{"compound": "P₂S₆Sn₂", "space_group": "P2₁/c", "method": "r2SCAN meta-GGA", "mean onsite force constant of the tin atoms [N/m]": 53, "mean onsite force constant of the phosphorus atoms [N/m]": 367, "mean onsite force constant of the sulfur atoms [N/m]": 138}
{"compound": "cubic double perovskite GaO₆SbSr₂", "system": "electron carriers", "method": "r2SCAN+SOC", "thermoelectric power (TEP) at 900 K with doping of 1e+18 per cubic centimetre [uV/K]": -450, "thermoelectric power (TEP) at 900 K with doping of 1e+19 per cubic centimetre [uV/K]": -256, "thermoelectric power (TEP) at 900 K with doping of 1e+20 per cubic centimetre [uV/K]": -96}
{"compound": "corundum-type In₂O₃", "method": "r2SCAN meta-GGA", "vibrational free energy F_vib at T = 50 K [meV/atom]": 60, "vibrational free energy F_vib at T = 100 K [meV/atom]": 59, "vibrational free energy F_vib at T = 200 K [meV/atom]": 49, "vibrational free energy F_vib at T = 298 K [meV/atom]": 31, "vibrational free energy F_vib at T = 600 K [meV/atom]": -60, "vibrational free energy F_vib at T = 1000 K [meV/atom]": -237}
{"compound": "alpha-cristobalite O₂Si", "method": "r2SCAN meta-GGA", "Frohlich mass (hole) [m0]": 2.4, "Fröhlich-model mass m* of conduction electrons [m0]": 0.54}
{"compound": "Ca₂O₆RuY", "space_group": "P2₁/c", "method": "HSE06 hybrid DFT", "clamped-ion dielectric permittivity ε(∞)": 4.81, "refractive index": 2.19, "birefringence": 0.047, "electronic zero-frequency reflectivity R(0)": 0.140, "αe [Å³ per formula unit]": 17.0}
{"compound": "FeSi-type RuSi", "space_group": "P2₁3", "method": "r2SCAN meta-GGA", "remark": "signs depend on the cell's orientation", "piezoelectric tensor component e14 [C m⁻²]": -1.27}
{"compound": "BaCu2SiSeS3", "space_group": "P1", "method": "HSE06 hybrid DFT", "clamped-ion dielectric permittivity ε(∞)": 5.26, "refractive index": 2.29, "birefringence": 0.242, "electronic zero-frequency reflectivity R(0)": 0.154, "αe [Å³ per formula unit]": 25.7}
{"compound": "ordered Hg₀.₅Cd₀.₅Se", "space_group": "Cm", "method": "r2SCAN+rVV10", "closest Cd–Se contact distance [Å]": 2.64, "closest Hg–Se contact distance [Å]": 2.66}